When the reaction CO* → C* + O* on Si-terminated tetragonal WSi2(112) precovered with 14.5 Si per nm² (slab cell with a surface area of 1.24 nm²) is calculated with optB88-vdW//rev-vdW-DF2 (remark: the same calculation in rev-vdW-DF2 missed its lab check on clean surfaces' barriers; the surface itself rearranges; the layer rearranges into a lower form than its reference; an adsorbed state may be short-lived; the search may have missed a lower arrangement of the layer), the reverse barrier referenced to the products adsorbed separately is 2.63 eV.

We ran RPBE//rev-vdW-DF2 on N$_{2}$H$_{4}$* dissociation to NH$_{2}$NH* + H* on Cl/Ir(111) with 7.8 Cl atoms/nm² (lateral cell area: 1.03 nm²) (remark: the barrier may be too high, as the path starts above the reactants' lowest state; the layer rearranges into a higher form than its reference, and a lower one may exist; the search may have missed a lower arrangement of the layer) and found that its reverse barrier referenced to the products adsorbed separately is 0.90 eV and its transition-state energy relative to that on the clean surface, both referenced to the gas phase is 0.82 eV.

When the reaction CH3* → CH2* + H* on Al-terminated Al3Ti(110) precovered with 8.6 CH3 per nm² (slab cell with a surface area of 1.4 nm²) is calculated with optB88-vdW//rev-vdW-DF2 (remark: the same calculation in rev-vdW-DF2 missed its lab check on clean surfaces' barriers; the surface itself rearranges; the layer rearranges into a lower form than its reference; an adsorbed state may be short-lived; the layer has a lower arrangement that the search missed; the layer is metastable; only an estimate, as no saddle converged), the reverse barrier referenced to the products adsorbed separately is 1.15 eV.

When the reaction Ru(acac)2* → Ru(acac)* + acac* on Al-terminated RuAl(100) precovered with 7.4 Al per nm² (1.61 nm² cell, acac: acetylacetonate) is calculated with optB88-vdW//rev-vdW-DF2 (remark: the same calculation in rev-vdW-DF2 missed its lab check on clean surfaces' barriers; the surface itself rearranges), the reverse barrier referenced to the products adsorbed separately is 1.36 eV.